DFT results

C10H9N3O3 in P-1; r²SCAN+rVV10; nitrogen 2p occupation number per atom 3.1; VBM-referenced center of mass of the occupied N 2p partial DOS -4.31 eV
CoLa5Sb2 in Pbam; r²SCAN+rVV10; net magnetization 0.00 μB/atom
AuCaBaSb in F-43m; r²SCAN+rVV10; volume 30.4 A^3/atom
PaEr3Rb3S8 in R-3m; r²SCAN+rVV10; electron effective mass mn* (density of states) 0.72 m_0; effective density of states at the conduction band edge at room temperature 1.5e+19 cm^-3; separation between the lowest conduction band and the next one of the same spin 0.16 eV; DOS effective mass m*_DOS (holes) 15 m_0; effective density of states for holes at room temperature 1.5e+21 cm^-3; spacing between the uppermost valence band and the next one of like spin 2.23 eV
Ta10Ge6C in P-31m; r2SCAN; first-neighbor distance r(Ta–C) 2.24 Å; shortest Ta–Ta bond length 2.64 Å; first-neighbor distance r(Ta–Ge) 2.65 Å
Zn3CuSr2 in Fmmm; r2SCAN; bare intraband plasma frequency ħω_p 5.39 eV; minimum unscreened plasma energy over polarizations 4.53 eV; position of the lowest plasmon resonance 10.39 eV; quasi-static Q_LSPR (−ε1/ε2) at 633 nm 1.8; fraction of incident sunlight absorbed by an opaque specimen 27 %; daylight transmission at 10 nm thickness 47 %
RhMoTa4 in P4/mmm; r2SCAN; volume 16.8 A^3/atom
IrNi3Mg2 in P6_3/mmc; r2SCAN; nickel 3d occupation number per atom 8.9; band center ε_3d − EF of occupied Ni states -2.08 eV; iridium 5d occupation number per atom 8.4; band center ε_5d − EF of occupied Ir states -3.20 eV